First-principles data

Q: What does r2SCAN give for a (101̄0) slab of gold aluminum oxide (Au₅Al₆O₁₂) (P6̄2m)?
A: The surface energy per unit area is 1.35 J/m².

Task: estimate the r2SCAN result for a (0001) slab of scandium gallium oxide (ScGaO₃) (P6₃/mmc).
Answer: surface energy per unit area 1.45 J/m²

Q: What does r2SCAN+rVV10 give for alpha-sodium disulfide(101̄0) surface?
A: The surface energy per unit area is 0.58 J/m².

Q: What does r2SCAN+rVV10 give for BaLiMgO₁₂P₂STl(0001) surface (P3̄)?
A: The surface energy per unit area is 0.14 J/m².

Q: What does r2SCAN+U+rVV10 give for the (010) surface of BiCuO2 (P2/c)?
A: The surface energy per unit area is 0.20 J/m².

Task: estimate the r2SCAN result for C₃SiV₄(101̄0) surface (P6₃/mmc).
Answer: surface energy per unit area 1.72 J/m²

Task: estimate the r2SCAN result for a (100) slab of FeRh₂Zn intermetallic (I4/mmm).
Answer: surface energy per unit area 2.08 J/m²

Q: What does r2SCAN give for the (102) surface of Os2GeSi (P21)?
A: The surface energy per unit area is 2.09 J/m².

Q: What does r2SCAN give for a (130) slab of barium yttrium copper telluride (BaYCuTe₃) (Cmcm)?
A: The surface energy per unit area is 0.35 J/m².

Q: What does r2SCAN give for a (202̄1) slab of tantalum niobium nitride (Ta₃NbN₄) (P6̄2m)?
A: The surface energy per unit area is 2.57 J/m².

Q: What does r2SCAN give for a (110) slab of zirconium tantalum silicide (Zr₂TaSi) (P4₂/n)?
A: The surface energy per unit area is 1.82 J/m².

Task: estimate the r2SCAN result for the (110) surface of IrAl2 (I4/mmm).
Answer: surface energy per unit area 0.84 J/m²

Q: What does r2SCAN give for a (112̄0) slab of BaSiF₆ (barium fluorosilicate) (R3̄m)?
A: The surface energy per unit area is 0.34 J/m².

Q: What does r2SCAN give for a (001) slab of MnCoNi₃Pt₄ intermetallic (Cm)?
A: The surface energy per unit area is 1.43 J/m².

Q: What does r2SCAN give for the (11-2) surface of Sr2La2Mg2TaSbO12 (P21)?
A: The surface energy per unit area is 1.49 J/m².

Q: What does r2SCAN give for a (111) slab of palladium gold oxide (PdAu₂O₄) (Fddd)?
A: The surface energy per unit area is 1.08 J/m².